First-principles data

crystal  symmetry  case  functional  remark  highest stable charge state [e]
tetragonal ordered Mg₀.₅Zn₀.₅Se  P4̄m2  Ag_Zn, an ordered alloy  DD-RSH-CAM  a charge may not be stable; a lower state may be missing; a further charge may be stable; this method missed its lab check  2